Si3N4 (amorphous, 4.3 NH2 + 4.3 NH per nm²), Br atom (bonded to Hf; one of 4 alike) of intact adsorbed HfBr4, surface coverage 0.86 nm⁻² by PBEsol ΔSCF on r2SCAN+rVV10 geometries (remark: not checked against measurements; one small patch, and a learned potential made the glass; the surface is metastable, as it has a lower form; at best metastable, as a reacted form is lower) -> core-level Br 3d5/2 binding-energy shift (relative to Br bonded to Hf in gaseous HfBr4) -3.49 eV
SiO2(101) (α-cristobalite, single SiOH: 4.9 nm⁻²), Br atom (in Br3Hf; bonded to Hf; accepting an H bond from O; one of 3 alike) of the adsorbed product of the step O-H* + HfBr4 → O-HfBr3* + HBr, surface coverage 0.61 nm⁻² by r2SCAN ΔSCF on r2SCAN+rVV10 geometries (remark: not checked against measurements; the product may have lower forms) -> core-level Br 3d5/2 binding-energy shift (relative to Br bonded to Hf in gaseous HfBr4) -1.17 eV, initial-state part of the Br 3d5/2 shift (relative to Br bonded to Hf in gaseous HfBr4) -0.56 eV, final-state (screening) part of the Br 3d5/2 shift (relative to Br bonded to Hf in gaseous HfBr4) -0.61 eV
amorphous Al2O3 with 7.2 OH per nm², Br atom (bonded to Si; Br-Si 2.40 Å; one of 2 alike) of intact adsorbed SiBr4, coverage 0.90 per nm² by r2SCAN ΔSCF on r2SCAN+rVV10 geometries (remark: not checked against measurements; one small patch, and a learned potential made the glass; the surface is metastable, as it has a lower form; at best metastable, as a reacted form is lower) -> core-level Br 3d5/2 binding-energy shift (relative to Br bonded to Si in gaseous SiBr4) -2.66 eV, initial-state part of the Br 3d5/2 shift (relative to Br bonded to Si in gaseous SiBr4) -1.82 eV, final-state (screening) part of the Br 3d5/2 shift (relative to Br bonded to Si in gaseous SiBr4) -0.84 eV
adsorbate-free Ir(111), Br atom (in Br2Si; bonded to Si) of reacted SiBr4 (split into Br2Si (on Ir) and 2 × Br (on Ir)), surface coverage 0.98 nm⁻² by r2SCAN ΔSCF on r2SCAN+rVV10 geometries (remark: not checked against measurements; other products may be lower) -> core-level Br 3d5/2 binding-energy shift (relative to Br bonded to Si in gaseous SiBr4, after adding the adsorbate-free surface's work function) -1.88 eV, initial-state part of the Br 3d5/2 shift (relative to Br bonded to Si in gaseous SiBr4, after adding the adsorbate-free surface's work function) 0.32 eV, final-state (screening) part of the Br 3d5/2 shift (relative to Br bonded to Si in gaseous SiBr4, after adding the adsorbate-free surface's work function) -2.20 eV
adsorbate-free Cu(111), Br atom (in BBr2; bonded to B) of reacted BBr3 (split into BBr2 (on Cu) and Br (on Cu)), surface coverage 1.14 nm⁻² by r2SCAN ΔSCF on r2SCAN+rVV10 geometries (remark: not checked against measurements; other products may be lower) -> core-level Br 3d5/2 binding-energy shift (relative to Br bonded to B in gaseous BBr3, after adding the adsorbate-free surface's work function) -2.64 eV, initial-state part of the Br 3d5/2 shift (relative to Br bonded to B in gaseous BBr3, after adding the adsorbate-free surface's work function) 0.12 eV, final-state (screening) part of the Br 3d5/2 shift (relative to Br bonded to B in gaseous BBr3, after adding the adsorbate-free surface's work function) -2.76 eV
Ru(0001) with one fcc-bound H atom per top-layer Ru atom, Br atom (bonded to 3 Ru of the surface) of reacted Br2 (split into 2 × Br (on Ru)), surface coverage 0.99 nm⁻² by r2SCAN ΔSCF on r2SCAN+rVV10 geometries (remark: not checked against measurements; other products may be lower) -> core-level Br 3d5/2 binding-energy shift (relative to Br bonded to Br in gaseous Br2, after adding the adsorbate-free surface's work function) -3.49 eV, initial-state part of the Br 3d5/2 shift (relative to Br bonded to Br in gaseous Br2, after adding the adsorbate-free surface's work function) 0.02 eV, final-state (screening) part of the Br 3d5/2 shift (relative to Br bonded to Br in gaseous Br2, after adding the adsorbate-free surface's work function) -3.51 eV